Computed values

- bare Co(0001) versus methylated amorphous SiO2 (a model of SiOCH), with 2.8 Si-CH3 and 1.4 OH per nm², initial uptake of bis(ethylcyclopentadienyl)ruthenium after the inhibitor aniline (100 Pa; a full layer wherever it stays), precursor at 10 Pa: transition-state theory on rev-vdW-DF2//r²SCAN+rVV10 (no better than guessing on published processes) (remark: this method missed its lab check on sticking probabilities; first steps on ideal surfaces, not a film's selectivity; one patch of a glass that a learned potential made; the limits are for a further step that takes 1 s or no time; the slab may have a lower form; this approach missed its lab check on selectivity; uptake on Co(0001) may be too high; uptake on SiOCH is rough) lower limit of log10 of the uptake-rate ratio Co(0001)/SiOCH at 150 °C 12.8, upper bound for the uptake rate on Co(0001) relative to that on SiOCH, as log10, at 150 °C 15.7